Computed values

B1 RbCl(001) surface, 10.0 Å film by MS2 => ionization potential 6.20 eV